First-principles data

ordered Hf₀.₅Zr₀.₅O₂ (I4₁/a, tetragonal) (+3% biaxial strain in the (001) plane, other dimensions held) was studied in r2SCAN meta-GGA, where its elastic strain energy equals 35.60 meV per atom and its ⟨σ∥⟩ (tension positive) equals 16.46 GPa. Within MACE-MPA-0 (machine-learned potential), Zr₇C₃N₄ (C2/m, monoclinic) (-0.8% biaxial strain in the (001) plane) is found to have an elastic strain energy of 2.782 meV per atom and a ⟨σ∥⟩ (tension positive) of -4.477 GPa. SnGeSiN₄ (Pm, monoclinic) (+5.4% shear strain between [010] and [001]) was studied in DFT (PBE), where its elastic strain energy equals 5.618 meV per atom and its shear stress equals 2.508 GPa. Si₃GeSn₂ (Cm, monoclinic) (-2.25% uniaxial strain along [001], other dimensions held) was studied in MACE-MPA-0 (machine-learned potential), where its elastic strain energy equals 4.459 meV per atom and its axial stress under uniaxial loading (tensile positive) equals -2.556 GPa.